Calculated properties

* H3PO4-induced splitting of SiH(GeH3)2-OH (SiGe model cluster) at its Si–O bond under aqueous conditions, explicit solvation by 3 further H2O, 1 mol dm⁻³ etchant, associative mechanism as an alternative to the lowest route found: ωB97M-V/C-PCM//B3LYP-D4 (remark: this method missed its lab check; rough, as a constrained structure stands in for a saddle) effective activation Gibbs energy at 25 °C (maximum rise above the lowest preceding minimum, reactants included) 69.0 kJ/mol
* the aqueous cleavage of the Si-N bond of SiF3-NHSi(CH3)3 (a cluster model of SiCN) by F⁻, 3 further explicit waters, etchant at 1 mol/L, associative path: PBE0-D3(BJ)/SMD//B3LYP-D4 (remark: this method missed its lab check; ωB97M-V's Si-N barriers are far below those from measured etch rates) effective activation Gibbs energy at 25 °C (maximum rise above the lowest preceding minimum, reactants included) 43.5 kJ/mol, lg(k/s⁻¹) per bond from Eyring theory at 25 °C and c(etchant) = 1 mol/L 5.2
* reaction in which aqueous acid, as H3O⁺, hydrolyzes the Hf–N bond of a Hf(OH)3-NH2 cluster mimicking an oxidized hafnium nitride surface, hydrolysis in 1 M etchant with 3 extra explicit solvent waters: ωB97M-V/SMD//B3LYP-D4 (remark: this method missed its lab check; the metal has fewer neighbors than in many solids, so may react far more easily than its film; the metal may hold too few waters; ωB97M-V's barriers on metals are below measured ones) effective activation Gibbs energy at 25 °C (maximum rise above the lowest preceding minimum, reactants included) 42.9 kJ/mol, lg(k/s⁻¹) per bond from Eyring theory at 25 °C and c(etchant) = 1 mol/L 5.3
* the aqueous cleavage of the Si-C bond of Si(OH)2F-CH2SiH3 (a cluster model of SiC or SiCO) by OH⁻ with N(CH3)4⁺, 3 further explicit waters, etchant at 1 mol/L, its parts already together, associative path: ωB97M-V/C-PCM//B3LYP-D4 (remark: this method missed its lab check) effective activation Gibbs energy at 25 °C (maximum rise above the lowest preceding minimum, reactants included) 110.3 kJ/mol, per-bond log10 TST rate (rate in s⁻¹) for 1 M preassociated etchant at T = 25 °C -6.5
* reaction of H3O⁺(aq) with the low-k SiOCH model cluster Si(OH)3-CH3 that hydrolyzes the Si–C bond, 1 further explicit water, etchant at 1 mol/L, an alternative to the lowest path found, direct path with no adduct: DLPNO-CCSD(T)/CBS//B3LYP-D4 plus ωB97M-V/SMD solvation (remark: this method missed its lab check; with so few waters the barrier may be far off) effective activation Gibbs energy at 25 °C (maximum rise above the lowest preceding minimum, reactants included) 173.0 kJ/mol
* the aqueous cleavage of the Si-O bond of Si(CH3)(OH)2-OSiH3 (a cluster model of a low-k organosilicate) by acid hydrolysis with H3O⁺, 2 further explicit waters, etchant at 1 mol/L, associative path: DLPNO-CCSD(T)/CBS//B3LYP-D4 plus ωB97M-V/SMD solvation (remark: this method missed its lab check; probably too high, as the hydronium must stay beside the bond) effective activation Gibbs energy at 25 °C (maximum rise above the lowest preceding minimum, reactants included) 92.3 kJ/mol, lg(k/s⁻¹) per bond from Eyring theory at 25 °C and c(etchant) = 1 mol/L -3.4
* the aqueous cleavage of the Si-O bond of Si(OSiH3)(OH)2-OSiH3 (a cluster model of SiO2) by acid hydrolysis with H3O⁺, 2 further explicit waters, etchant at 1 mol/L, associative path: ωB97M-V/C-PCM//B3LYP-D4 (remark: this method missed its lab check; probably too high, as the hydronium must stay beside the bond) effective activation Gibbs energy at 25 °C (maximum rise above the lowest preceding minimum, reactants included) 81.6 kJ/mol, lg(k/s⁻¹) per bond from Eyring theory at 25 °C and c(etchant) = 1 mol/L -1.5
* aqueous cleavage of the Si-O bond of the silicon oxynitride cluster model Si(NH2)2(OH)-OSiH3 by F⁻ with NH4⁺, 3 additional explicit water molecules, 1 M preassociated etchant, associative pathway: ωB97M-V/C-PCM//B3LYP-D4 (remark: this method missed its lab check; probably overstates the barrier, as another protonated group would leave first) ΔG‡(25 °C, largest rise from reactants or any earlier minimum, incl. off-path) 76.3 kJ/mol, per-bond log10 TST rate (rate in s⁻¹) for 1 M preassociated etchant at T = 25 °C -0.6